r2SCAN gives Sc2Ni3Ru in P63/mmc, #194 an absolute value of eQV_zz/h at the nickel nucleus of 7.45 MHz, a frequency of the uppermost Ni NQR line of 3.73 MHz, a principal EFG component Vzz at the Ru site of -2.23 ×10²¹ V/m², a Ru-site field-gradient asymmetry parameter of 0.00, an absolute value of eQV_zz/h at the ruthenium nucleus of 24.8 MHz and a frequency of the uppermost Ru NQR line of 7.43 MHz.
r²SCAN+rVV10 predicts that Rb2NaAgSe2 in Ibam, #72 has an absolute value of eQV_zz/h at the sodium nucleus of 0.898 MHz, a frequency of the uppermost Na NQR line of 0.511 MHz, a principal EFG component Vzz at the Ag site of 1.00 ×10²¹ V/m², an Ag-site field-gradient asymmetry parameter of 0.92, a principal EFG component Vzz at the Se site of 9.41 ×10²¹ V/m² and a Se-site field-gradient asymmetry parameter of 0.88.